{"compound": "YGe₂", "space_group": "Cmmm", "method": "r²SCAN", "yttrium 4d occupation number per atom": 2.1, "band center ε_4d − E_F of occupied Y states [eV]": -2.39, "germanium 4s occupation number per atom": 1.4, "band center ε_4s − E_F of occupied Ge states [eV]": -8.19, "germanium 4p occupation number per atom": 2.7, "band center ε_4p − E_F of occupied Ge states [eV]": -2.53}
{"compound": "La2Ni2Te", "space_group": "P-6m2", "method": "r2SCAN+rVV10", "lanthanum 5d occupation number per atom": 2.1, "band center ε_5d − E_F of occupied La states [eV]": -2.56, "lanthanum 4f occupation number per atom": 0.2, "band center ε_4f − E_F of occupied La states [eV]": -1.96, "nickel 3d occupation number per atom": 8.9, "band center ε_3d − E_F of occupied Ni states [eV]": -1.87}
{"compound": "K₃VCl₆", "space_group": "P2₁/c", "method": "r2SCAN+U+rVV10", "potassium 3p occupation number per atom": 6.0, "occupied K 3p band center relative to the valence band maximum [eV]": -12.04, "vanadium 3d occupation number per atom": 3.3, "occupied V 3d band center relative to the valence band maximum [eV]": -1.80, "chlorine 3p occupation number per atom": 5.6, "occupied Cl 3p band center relative to the valence band maximum [eV]": -2.07}
{"compound": "Am₂(CN₂)₃", "space_group": "C2/m", "method": "r²SCAN", "nitrogen 2p occupation number per atom": 3.8, "band center ε_2p − E_F of occupied N states [eV]": -4.38}